First-principles data

When Bi2GeO5 (orthorhombic, Cmc21) is measured, the optical gap is 3.35 eV (powder, nanostructure, from absorption edge near 370 nm, nanosheet microflowers, UV-vis diffuse reflectance).
Task: estimate the HSE06 result for orthorhombic Bi₂GeO₅ (space group Cmc2₁, orthorhombic) ((001)-plane biaxial strain: +1%).
Answer: calculated E_g 3.82 eV

Task: estimate the rMGGAC result for monoclinic BiTeS₂ (space group C2, monoclinic).
Answer: calculated E_g 0.99 eV

Task: estimate the HISS result for monoclinic CuAl₃ (space group P2/c, monoclinic).
Answer: calculated E_g 0.00 eV

Task: estimate the DD-PBE0 result for MgCd7SSe7 (space group P3m1).
Answer: calculated E_g 1.79 eV